HSE06 on r2SCAN+rVV10 geometries gives an unsupported 8-cation-layer (011) slab cleaved from ferroelectric o-HfO2 (Pca21) (polar axis c, with 1 × (O²⁻ added on the positive face and O²⁻ taken off on the negative face) per 37 Å² cell) (remark: not checked against measurements; includes the effect of the field from its faces' net charge; it may have no barrier to the lower form; only metastable) a surface excess energy per unit area relative to the parent crystal, averaged over both sides of 1.762 J m⁻² and a relative energy with the bulk monoclinic (P21/c) phase set to zero of 583.1 meV per cation.
one-shot HSE06 on r2SCAN+rVV10 orbitals and geometries gives an unsupported 8-cation-layer (011) slab cleaved from ferroelectric o-Hf0.5Zr0.5O2 (Pca21) (polar axis c, Hf and Zr in alternate planes, with 3 HCl taken up on each face per 37 Å² cell) (remark: not checked against measurements; includes the effect of the field from its faces' net charge; it may have no barrier to the lower form; only metastable) a slab energy in excess of the bulk crystal and free HCl at 0 K, divided by the total area of both surfaces of 0.144 J m⁻² and a formation energy relative to monoclinic P21/c bulk and gas-phase HCl at 0 K of 108.3 meV per cation.
PBEsol on r2SCAN+rVV10 geometries gives an unsupported 8-cation-layer (101) slab cleaved from ferroelectric o-ZrO2 (Pca21) (polar axis c, with 3 HCl taken up on each face per 37 Å² cell) (remark: not checked against measurements; includes the effect of the field from its faces' net charge; it may have no barrier to the lower form; only metastable) a slab energy in excess of the bulk crystal and free HCl at 0 K, divided by the total area of both surfaces of -0.020 J m⁻², a formation energy relative to monoclinic P21/c bulk and gas-phase HCl at 0 K of 46.5 meV per cation and a reaction energy per HCl taken up by the bare film (negative if exothermic) of -1.391 eV.